Computed values

## amorphous Si$_{3}$N$_{4}$ surface bearing 4.3 fluorine atoms and 4.3 NH groups per square nanometer, etch step (*N)2(*NH)SiF + HCl(g) → (*N)(*NH)SiClF + *NH (HCl breaking the Si-N back bond (to *N)), at the Si that starts bonded to F at 1.59, N at 1.69, N at 1.80 and N at 1.84 Å, whose 1.80 Å bond breaks, 1.16 nm² cell
r²SCAN+rVV10 results
remark: one patch of a glass that a learned potential made; one site of one small amorphous model; the surface is metastable, as it has a lower form
q$_{Hirshfeld}$(reacting Si, TS): 0.55 e
q$_{Hirshfeld}$(reacting Cl, TS): -0.28 e
q$_{Hirshfeld}$(reacting H, TS): 0.07 e